## MgNiN (space group P-6m2)
PBEsol results
enthalpy of formation: -0.36 eV/atom

## LiPdPt2B (space group P-62m)
r²SCAN+rVV10 results
enthalpy of formation: -0.48 eV/atom

## CaAgPb2O6 (space group Cmmm, #65)
r2SCAN results
enthalpy of formation: -1.30 eV/atom

## ScZr (space group Pmma, #51)
r²SCAN+rVV10 results
enthalpy of formation: 0.01 eV/atom

## TaMoS4 (space group P-6m2, #187)
r2SCAN results
enthalpy of formation: -1.07 eV/atom

## RbGaGe2O6 (space group C2221, #20)
r2SCAN results
enthalpy of formation: -1.91 eV/atom

## Li2BeSi (space group P63/mmc, #194)
r2SCAN results
enthalpy of formation: -0.22 eV/atom

## La2CF (space group R-3m, #166)
r2SCAN results
enthalpy of formation: -1.65 eV/atom

## SiCN (space group Pbcn, #60)
r²SCAN+rVV10 results
enthalpy of formation: -0.55 eV/atom

## ScHTeS (space group Cmc21)
HSE06+D3 results
enthalpy of formation: -1.09 eV/atom

## RbLi2AcF6 (space group P4/mmm, #123)
PBEsol results
enthalpy of formation: -3.39 eV/atom

## CeRu3C (space group Pm-3m, #221)
r2SCAN results
enthalpy of formation: -0.26 eV/atom